Calculated properties

Crystal  Symmetry  Theory  Remark  Result  experiment
gallium aluminum sulfide (GaAlS₃)  C2/m, monoclinic  DFT-PBEsol  -  G_Hill 42.24 GPa; VRH-averaged elastic modulus E 107.5 GPa; Poisson's ratio (Hill) 0.273; isotropic aggregate V_P 6.276 km s⁻¹; polycrystalline transverse sound velocity 3.507 km s⁻¹  -
SnSiO₄  P2₁, monoclinic  rigid-ion Morse (force field)  doubtful: it relaxed to a cell whose proportions differ from the given one's by over 8%  G_Hill 30.21 GPa; VRH-averaged elastic modulus E 62.79 GPa; maximum phonon frequency at Γ (simulation cell) 1018 cm-1; Poisson's ratio (Hill) 0.039; isotropic aggregate V_P 3.959 km s⁻¹; polycrystalline transverse sound velocity 2.741 km s⁻¹  -
YNbO4  P2/c  MACE-MPA-0 (machine-learned potential)  -  G_Hill 59.61 GPa; VRH-averaged elastic modulus E 157.0 GPa; Poisson's ratio (Hill) 0.317; isotropic aggregate V_P 6.446 km s⁻¹; polycrystalline transverse sound velocity 3.340 km s⁻¹; elastic-constant Debye temperature T_D 476.7 K  -
SnSi₂CGe₂  P3m1, trigonal  PET-MAD-S 1.6 (machine-learned potential)  -  G_Hill 54.54 GPa; VRH-averaged elastic modulus E 135.2 GPa; stiffness matrix element C11 167.0 GPa; stiffness matrix element C12 51.70 GPa; stiffness matrix element C13 37.78 GPa; stiffness matrix element C33 190.0 GPa  -
Na₂BrF  P4/mmm, tetragonal  PET-MAD-S 1.6 (machine-learned potential)  -  G_Hill 16.27 GPa; VRH-averaged elastic modulus E 41.07 GPa; mixing enthalpy with respect to Fm3̄m NaF and Fm3̄m NaBr 228.6 meV/atom; Poisson's ratio (Hill) 0.262; isotropic aggregate V_P 4.152 km s⁻¹; polycrystalline transverse sound velocity 2.357 km s⁻¹  -
TiNbMn4  P63mc  PET-OMat-S (machine-learned potential)  -  G_Hill 55.73 GPa; VRH-averaged elastic modulus E 151.9 GPa; stiffness matrix element C11 267.7 GPa; stiffness matrix element C12 154.4 GPa; stiffness matrix element C13 138.3 GPa; stiffness matrix element C33 266.8 GPa  -
Cd₃ZnSeS₃  Pmm2, orthorhombic  DFT-PBE  -  G_Hill 19.51 GPa; VRH-averaged elastic modulus E 52.25 GPa; mixing enthalpy with respect to Pmm2 Cd₃ZnSe₄ and Pmm2 Cd₃ZnS₄ 1.406 meV/atom  -
lithium cadmium bromide (Li₆CdBr₈)  Fm3̄m, cubic  SevenNet-l3i5+D3(BJ) (machine-learned potential)  -  G_Hill 16.37 GPa; VRH-averaged elastic modulus E 41.43 GPa; stiffness matrix element C11 48.03 GPa; stiffness matrix element C12 20.13 GPa; stiffness matrix element C44 18.22 GPa; maximum phonon frequency at Γ (simulation cell) 340.9 cm-1  -
Ni2Cu3  C2/m  SevenNet-l3i5 (machine-learned potential)  -  G_Hill 55.77 GPa; VRH-averaged elastic modulus E 149.8 GPa; Poisson's ratio (Hill) 0.343; isotropic aggregate V_P 5.083 km s⁻¹; polycrystalline transverse sound velocity 2.483 km s⁻¹; elastic-constant Debye temperature T_D 369.9 K  -
In₄P₃Sb  I4̄2m, tetragonal  MACE-MPA-0 (machine-learned potential)  -  G_Hill 23.98 GPa; VRH-averaged elastic modulus E 63.43 GPa; stiffness matrix element C11 79.64 GPa; stiffness matrix element C12 49.92 GPa; stiffness matrix element C13 49.44 GPa; stiffness matrix element C33 78.89 GPa  -
WGeSi  Cmcm  PET-OMat-S (machine-learned potential)  -  G_Hill 137.0 GPa; VRH-averaged elastic modulus E 330.8 GPa; Poisson's ratio (Hill) 0.207; isotropic aggregate V_P 5.850 km s⁻¹; polycrystalline transverse sound velocity 3.554 km s⁻¹; elastic-constant Debye temperature T_D 479.2 K  -
Hf₂GeN₄  Imma, orthorhombic  PET-OMat-S+D3(BJ) (machine-learned potential)  -  G_Hill 95.60 GPa; VRH-averaged elastic modulus E 245.5 GPa; maximum phonon frequency at Γ (simulation cell) 848.0 cm-1; Poisson's ratio (Hill) 0.284; isotropic aggregate V_P 5.803 km s⁻¹; polycrystalline transverse sound velocity 3.188 km s⁻¹  -
Bi8O8TeSe3  C2/m  DFT-PBEsol  -  G_Hill 36.38 GPa; VRH-averaged elastic modulus E 95.53 GPa; maximum phonon frequency at Γ (simulation cell) 462.5 cm-1; mixing enthalpy with respect to I4/mmm Bi₂O₂Se and I4/mmm Bi₂O₂Te 5.688 meV/atom; Poisson's ratio (Hill) 0.313; isotropic aggregate V_P 3.724 km s⁻¹  -
magnesium tin zinc oxide (Mg₆SnZnO₈)  C2/m, monoclinic  DFT-PBE  -  G_Hill 75.31 GPa; VRH-averaged elastic modulus E 191.1 GPa; Poisson's ratio (Hill) 0.269  -
In₂AlPAs₂  Imm2, orthorhombic  MACE-MPA-0 (machine-learned potential)  -  G_Hill 28.13 GPa; VRH-averaged elastic modulus E 74.02 GPa; Poisson's ratio (Hill) 0.316; empirical Vickers hardness estimate 4.247 GPa; isotropic aggregate V_P 4.754 km s⁻¹; polycrystalline transverse sound velocity 2.467 km s⁻¹  -
Ga₂PSb  Pmc2₁, orthorhombic  MACE-MPA-0+D3(BJ) (machine-learned potential)  -  G_Hill 36.74 GPa; VRH-averaged elastic modulus E 94.06 GPa; Poisson's ratio (Hill) 0.280; empirical Vickers hardness estimate 5.547 GPa; isotropic aggregate V_P 4.901 km s⁻¹; polycrystalline transverse sound velocity 2.708 km s⁻¹  -
Hf₂AsO₂Cl  P2₁, monoclinic  MACE-MPA-0+D3(BJ) (machine-learned potential)  -  G_Hill 45.05 GPa; VRH-averaged elastic modulus E 120.6 GPa; Poisson's ratio (Hill) 0.338; isotropic aggregate V_P 4.568 km s⁻¹; polycrystalline transverse sound velocity 2.260 km s⁻¹; elastic-constant Debye temperature T_D 301.8 K  -
NiPd2Sb4  Cm  SevenNet-0 (machine-learned potential)  -  G_Hill 6.71 GPa; VRH-averaged elastic modulus E 19.61 GPa; maximum phonon frequency at Γ (simulation cell) 160.9 cm-1; Poisson's ratio (Hill) 0.460; isotropic aggregate V_P 3.285 km s⁻¹; polycrystalline transverse sound velocity 0.890 km s⁻¹  -
strontium europium titanium oxide (SrEuTi₂O₆)  Fm3̄m, cubic  SevenNet-l3i5 (machine-learned potential)  -  G_Hill 97.04 GPa; VRH-averaged elastic modulus E 244.9 GPa; maximum phonon frequency at Γ (simulation cell) 782.9 cm-1; Poisson's ratio (Hill) 0.262; isotropic aggregate V_P 7.169 km s⁻¹; polycrystalline transverse sound velocity 4.071 km s⁻¹  -
calcium hafnium tin carbide (Ca₃Hf₃Sn₂C₂)  P4̄m2, tetragonal  PET-OMAD-S (machine-learned potential)  -  G_Hill 63.15 GPa; VRH-averaged elastic modulus E 153.4 GPa; stiffness matrix element C11 186.9 GPa; stiffness matrix element C12 43.80 GPa; stiffness matrix element C13 39.58 GPa; stiffness matrix element C33 186.5 GPa  -
cubic boron monophosphide  -  GFN1-xTB (tight binding)  -  G_Hill 135.0 GPa; VRH-averaged elastic modulus E 317.3 GPa; stiffness matrix element C11 304.5 GPa; stiffness matrix element C12 92.03 GPa; stiffness matrix element C44 158.4 GPa  shear modulus = 136 GPa, Young's modulus = 324 GPa, C11 = 315 GPa (cubic, single crystal, 298 K), C12 = 100 GPa (293 K), C44 = 160 GPa (293 K)
intermetallic MnFeNi₂  I4̄m2, tetragonal  MEAM (force field)  -  G_Hill 60.96 GPa; VRH-averaged elastic modulus E 163.1 GPa; stiffness matrix element C11 220.3 GPa; stiffness matrix element C12 152.4 GPa; stiffness matrix element C13 134.1 GPa; stiffness matrix element C33 225.4 GPa  -
indium gallium antimonide (InGa₃Sb₄)  P4̄3m, cubic  PET-MAD-S 1.6 (machine-learned potential)  -  G_Hill 25.72 GPa; VRH-averaged elastic modulus E 64.95 GPa; maximum phonon frequency at Γ (simulation cell) 209.9 cm-1; mixing enthalpy with respect to F4̄3m InSb and F4̄3m GaSb 16.86 meV/atom; Poisson's ratio (Hill) 0.263; empirical Vickers hardness estimate 3.884 GPa  -
lead hafnium ruthenium oxide (Pb₂HfRuO₆)  P4/mmm, tetragonal  MACE-MPA-0 (machine-learned potential)  -  G_Hill 69.98 GPa; VRH-averaged elastic modulus E 185.1 GPa; stiffness matrix element C11 263.3 GPa; stiffness matrix element C12 141.6 GPa; stiffness matrix element C13 116.3 GPa; stiffness matrix element C33 287.3 GPa  -